near-interfacial V_O in an amorphous La2O3/SiO2 bilayer, both layers amorphous, interface 1, depth 1.8 Å into a-La2O3, 4 lanthanum neighbors; TASK (remark: one site in one model; shallow levels aren't counted; the defect moves or rebonds away from this site; a lower structure may be missing); stable charge state at the VBM of amorphous La2O3 2 e; most stable charge state when E_F lies at the CBM of a-La2O3 0.00 e